First-principles data

crystal, system, theory, remark, result
a-Si3N4 with 4.3 NH2/nm² and 4.3 NH/nm², "reaction MeSO3H → O3SMe* + H* (by O-H scission, opening one of the surface's Si-N bonds; MeSO3H = methanesulfonic acid), 1.16 nm² supercell, gas pressure 10 Pa", transition-state theory on rev-vdW-DF2//r²SCAN+rVV10, this method missed its lab check on sticking probabilities; a higher saddle may lie on the way; its edge-sharing tetrahedra may be unusually reactive; one patch of a glass that a learned potential made; the slab has a lower form; with estimated vibrations, log10 of the rate constant from the adsorbed state in s⁻¹ at 250 °C 12.5
non-crystalline SiO2 with 4.1 surface OH groups per square nanometer, "reaction O-H* + HfCp(NMe2)3 → O-Hf(C5H5)(NMe2)2* + HNMe2 (HfCp(NMe2)3 = (cyclopentadienyl)tris(dimethylamido)hafnium) at a full inhibitor layer of butanoic acid (bound by nPrCOOH + OH* → C4H7O2* + H2O; 3.4 per nm²), less one molecule per cell,, 1.45 nm² supercell, gas pressure 10 Pa", transition-state theory on HSE06-D3(BJ)//r²SCAN+rVV10, "not checked against measurements; from a constrained structure, not a true saddle; one patch of a glass that a learned potential made; the slab has a lower form; with estimated vibrations", log10 of the rate constant from the adsorbed state in s⁻¹ at 250 °C 11.4; log10 of the rate constant of the reverse reaction in s⁻¹ at 250 °C 6.3; log10 of the reaction probability at 250 °C 0.0
amorphous Al2O3 with 7.2 OH per nm², "reaction MoCl5 → MoCl4* + Cl* at a full inhibitor layer of trichloro(propyl)silane (bound by Si(nPr)Cl3 + H* → SiC3H7Cl2* + HCl; 2.7 per nm²), less one molecule per cell,, 1.11 nm² cell, gas at 10 Pa", transition-state theory on HSE06-D3(BJ)//r²SCAN+rVV10, not checked against measurements; one patch of a glass that a learned potential made; the slab has a lower form; with estimated vibrations, log10 of the rate constant from the adsorbed state in s⁻¹ at 400 °C 1.7